Simulation summary

When rhombohedral Er2SbSe (R-3m) is calculated with DFT (PBEsol), the lattice constant a is 4.208 Å, the cell parameter along the c axis is 20.72 Å, the mass density is 8.392 g/cm^3, the average nearest-neighbor distance ⟨d_NN⟩ is 2.959 Å and the mean bond length at the Sb site for 6-fold coordination is 3.025 Å.
When tetragonal AuAgPt6 (P4/mmm) (superlattice with 3/3 periodicity) is calculated with r2SCAN meta-GGA, the volume is 16 A^3/atom.
We ran r2SCAN meta-GGA on hexagonal SnTi3 and found that its enthalpy of formation is -0.3 eV/atom.
We ran BLYP on delafossite AgAlO2 (R-3m) (remark: doubtful) and found that its hole effective mass m_h* harmonically averaged over directions is 1.046 m_0.
We ran r2SCAN meta-GGA on Zr2Ir4SnSi (C2/m) (2 + 2 superlattice) and found that its average DOS within approximately ±0.4 eV of the Fermi level is 0.513 states/eV per atom.
When monoclinic AuCsCl4 (C2/c) is calculated with r2SCAN meta-GGA, the enthalpy of formation is -1.2 eV/atom.
When tetragonal Zr2CN (P4/mmm) (superlattice with 1/1 periodicity) is calculated with HSE06 hybrid DFT, the average DOS within approximately ±0.4 eV of the Fermi level is 0.197 states/eV per atom.
We ran HSE06 hybrid DFT on BaMg2Co (Cmcm) and found that its calculated E_gap is 0.0 eV.